First-principles data

Task: estimate the DFT (PBE) result for ordered W₀.₅Mo₀.₅O₃ [P4/mmm, #123] (under 3 GPa).
Answer: minimum optical phonon frequency ω_min at the Γ point (imaginary modes negative) -402.9 cm-1

Q: What does MACE-MPA-0 (machine-learned potential) give for Pt₃Ge₃BC [Amm2, #38]?
A: The minimum optical phonon frequency ω_min at the Γ point (imaginary modes negative) is -96.69 cm-1.